r2SCAN ΔSCF on r2SCAN+rVV10 geometries predicts that a surface Ti atom (bonded to H and 8 Si, and to C and Al of the adsorbate; 0.1 Å above the adsorbate-free surface's top heavy atom) beside intact adsorbed AlMe2(OiPr) on bare C54-TiSi2(001) (coverage 0.64 per nm²) (remark: its lab check passed, but had no case like this; the thin slab distorts; the surface is metastable, as it has a lower form; a bond of the surface opens) has a ΔEB(Ti 2p3/2) relative to the substrate line of 0.69 eV, a Ti 2p3/2 BE shift from the substrate line (initial-state part only) of 1.11 eV and a relaxation contribution to the Ti 2p3/2 chemical shift with respect to the substrate peak of -0.42 eV.

r2SCAN ΔSCF on r2SCAN+rVV10 geometries gives a surface Ti atom (bonded to 5 N, and to 2 C of the adsorbate; 0.1 Å below the adsorbate-free surface's top heavy atom) beside intact adsorbed benzaldehyde on bare TiN (100) substrate (surface coverage 0.86 nm⁻²) (remark: its lab check passed, but had no case like this) a ΔEB(Ti 2p3/2) relative to the substrate line of 0.19 eV, a Ti 2p3/2 BE shift from the substrate line (initial-state part only) of 0.25 eV and a relaxation contribution to the Ti 2p3/2 chemical shift with respect to the substrate peak of -0.06 eV.